DFT results

Compound	Symmetry	System	Theory	Remark	Result
hexagonal Ru7Co	P-6m2	(11-20) surface plane, 4.0 Å slab	PBEsol	-	average nearest-neighbour interatomic distance 2.424 Å; film thickness (nucleus to nucleus) 2.459 Å; min. internuclear distance 2.246 Å
trigonal Y2ZrZn3	P-3m1	(10-10) surface plane, 16.8 Å slab	PBEsol	-	work function Φ 3.15 eV
tetragonal Ga2S2Te	I4_1md	Se substitutional on Te (Se(Te)), 1 of 6 replaced	r2SCAN	-	lattice constant a 7.099 Å; unit-cell parameter c 10.27 Å; ⟨dNN⟩ (dopant site, 2-fold coordination) 2.372 Å; relative change in mean atomic volume -0.754 %
triclinic Cd4Hg3Se2Te5	P1	neutral Te vacancy (V(Te)) (site 5 of 5), 28-atom simulation cell, with respect to the elemental phases	rev-vdW-DF2	-	defect formation energy 1.45 eV
triclinic AlZn7S5Te3	P1	dopants on mutually distant sites	r2SCAN	doubtful: the reference from which the result counts may be unsound	defect–defect interaction energy (negative if attractive) -0.002 eV
tetragonal MnCo5Zn2	I4/mmm	-	PBEsol	-	ΔHf 0.03 eV/atom
CrMn2Ni	P4/mmm	V substituting for Cr, 1 in 8	PBEsol	doubtful	density of states within about 0.4 eV of the Fermi energy 0.967 states/eV per atom; net μ_spin per cell 34.4 μB; maximum site-projected spin moment 2.517 μB
cubic TiC	-	Rh substitutional on Ti (Rh(Ti)), 1 of 16 replaced	SevenNet-l3i5 (machine-learned potential)	-	substitutional energy 3.81 eV
monoclinic Rb4Au2O	C2/m	(010) surface plane, 6.5 Å slab	HSE06	-	electron affinity (EA) 1.50 eV
CsCdBiBr6	P312	(11-20) surface, 10.9 Å film	HSE06	-	E_vac − E_VBM 7.42 eV
orthorhombic Ba4Se3Te	Pmmm	-	r2SCAN	-	ΔHf -2.30 eV/atom
orthorhombic Si2CN4	Aea2	Ru substitutional on Si (Ru(Si)), 1 of 8 replaced	M06-SX	-	computed widest band gap in the vicinity of the Fermi level 2.545 eV; computed HOMO-LUMO energy gap ΔEHL 2.545 eV
monoclinic Ge7Si4C	Cm	neutral Si vacancy (V(Si)) (site 3 of 4), 36-atom simulation cell, with respect to the elemental phases	PET-OMAD-S (machine-learned potential)	-	defect formation energy 1.85 eV
monoclinic SrCd2SbBi	Cm	-	AM05	-	density of states within about 0.4 eV of the Fermi energy 0.070 states/eV per atom
delta-GaSe	P6_3mc	Cd substitutional on Ga (Cd(Ga)) (site 2 of 4), x_Cd = 12.5%	rVV10	-	computed HOMO-LUMO energy gap ΔEHL 0.000 eV
monoclinic KAuS3	C2/c	(001) surface plane, 10.3 Å slab	HISS	-	electron affinity (EA) 2.39 eV